With PBEsol, we obtain for V2Al (Cmcm) an intrinsic resistivity at 300 K of 57.0 μΩ-cm.
With PBEsol, we obtain for Nb6RhAu (Pm-3) an intrinsic resistivity at 300 K of 110.2 μΩ-cm.
Calculations on SrCaPdGa (Amm2) with r2SCAN yield an intrinsic resistivity at 300 K of 24.2 μΩ-cm.
Calculations on YScZn2 (Fm-3m) with r2SCAN yield an intrinsic resistivity at 300 K of 34.2 μΩ-cm.
With r2SCAN, we obtain for Sc3AuGa3Si2 (P-62m) an intrinsic resistivity at 300 K of 80.0 μΩ-cm.
With PBEsol, we obtain for NbW2Mo3 (Amm2) an intrinsic resistivity at 300 K of 4.8 μΩ-cm.
With PBEsol, we obtain for LaPd4In2 (I4/mmm) an intrinsic resistivity at 300 K of 14.6 μΩ-cm.
With PBEsol, we obtain for Ca4Cu (Pm-3m) an intrinsic resistivity at 300 K of 17.0 μΩ-cm.
With PBEsol, we obtain for TaNbCN (R3m) an intrinsic resistivity at 300 K of 21.1 μΩ-cm.
Calculations on YScTe (P4/nmm) with PBEsol yield an intrinsic resistivity at 300 K of 39.5 μΩ-cm.
Calculations on NiPd5GeSi2 (Amm2) with PBEsol yield an intrinsic resistivity at 300 K of 19.5 μΩ-cm.
With PBEsol, we obtain for LaMg2Zn2 (C2/m) an intrinsic resistivity at 300 K of 34.5 μΩ-cm.